{"compound": "Ge2SnClF7", "space_group": "Cm", "method": "vdW-DF3-opt1", "calculated band-gap energy [eV]": 3.19}
{"compound": "Ta6Mo5Co", "space_group": "Immm", "method": "DFT-PBEsol", "density of states within about 0.4 eV of the Fermi energy [states/eV per atom]": 0.631, "Voigt–Reuss–Hill shear modulus [GPa]": 105.0, "modulus of elasticity (Hill average) [GPa]": 275.6, "Poisson's ratio (Voigt–Reuss–Hill average)": 0.312, "longitudinal wave speed c_L in a polycrystal [km s⁻¹]": 5.221, "shear sound speed (polycrystalline) [km s⁻¹]": 2.727}
{"compound": "Y3RhGa3Sn2", "space_group": "P-62m", "system": "(10-10) surface, 12.4 Å slab", "method": "DFT (LDA)", "density of states within about 0.2 eV of the Fermi energy [states/eV per atom]": 0.489}
{"compound": "Bi2InSb3Te9", "space_group": "P3m1", "system": "substitutional Zr on the Bi site (site 1 of 2), 1 in every 6 substituted", "method": "r2SCAN+D3(BJ)", "a-axis lattice constant [Å]": 4.319, "length of lattice vector c [Å]": 30.64, "doped-site bond distance d_avg, averaged over the 6 nearest neighbours [Å]": 2.944, "volumetric strain based on volume per atom [%]": -0.833}
{"compound": "ordered BaSe0.5Te0.5", "space_group": "R-3m", "system": "substitutional Sb on the Te site, 1 in every 7 substituted", "method": "HSE06+SOC", "total spin magnetic moment of the cell [Bohr magnetons]": 0.998, "highest spin moment of any atom [Bohr magnetons]": 0.417, "largest magnitude of the atomic orbital moment μ_L [Bohr magnetons]": 0.377}
{"compound": "BaIr2Sn2", "system": "(010) film, about 12 Å thick (on the ordered crystal's own axes)", "method": "DFT-HSE06", "density of states within about 0.2 eV of the Fermi energy [states/eV per atom]": 0.373}
{"compound": "Pd3S", "space_group": "Cmcm", "system": "(100) surface, 7.3 Å slab", "method": "DFT-PBEsol", "surface energy γ [J/m²]": 1.52}
{"compound": "ZrSnO4", "space_group": "C2/c", "system": "(001) surface, 5.7 Å film", "method": "DFT-HSE06", "calculated band-gap energy [eV]": 3.41}
{"compound": "FeCo2Ga", "space_group": "Fm-3m", "system": "substitutional Rh on the Fe site, 1 in every 8 substituted", "method": "DFT-PBEsol", "density of states within about 0.4 eV of the Fermi energy [states/eV per atom]": 0.556, "degree of spin polarisation around E_F [%]": -11.87, "total spin magnetic moment of the cell [Bohr magnetons]": 37.18, "highest spin moment of any atom [Bohr magnetons]": 2.742}
{"compound": "BiSBr (bismuth thiobromide)", "space_group": "P21/m", "system": "neutral Bi vacancy defect, 24-atom simulation cell, with respect to the elemental phases", "method": "MACE-MPA-0+D3(BJ) (machine-learned potential)", "formation energy [eV]": 2.96}
{"compound": "orthorhombic calcium metagermanate perovskite", "system": "substitutional vanadium on the Ge site, 1 in every 8 substituted", "method": "r2SCAN+rVV10", "substitution energy [eV]": -2.61}
{"compound": "SrCu", "system": "(11-20) thin film, ≈8-Å-thick layer", "method": "DFT (LDA)", "density of states within about 0.2 eV of the Fermi energy [states/eV per atom]": 0.529}